Simulation summary

* CoSeS (Pmn21), spins ferromagnetic: DFT-PBEsol net magnetic moment 0.09 μB/atom
* ZnNaI3 (C2/m): rev-vdW-DF2 volume 35.5 Å³/atom
* MnAgSi (P4/nmm): rVV10 density of states within about 0.2 eV of the Fermi level 0.378 states/eV per atom, spin polarisation near the Fermi level -49.18 %, largest spin moment on one atom 2.130 μB
* ordered Cd0.75Hg0.25Se0.25S0.75 (Imm2): MACE-MPA-0 (machine-learned potential) shear modulus (Hill average) 13.87 GPa, Young's modulus (Hill average) 37.90 GPa, highest zone-centre vibration of the computed cell 263.0 cm⁻¹, energy relative to the Amm2 order 2.984 meV/atom, Poisson's ratio (Hill average) 0.366, longitudinal speed of sound in a polycrystal 3.488 km/s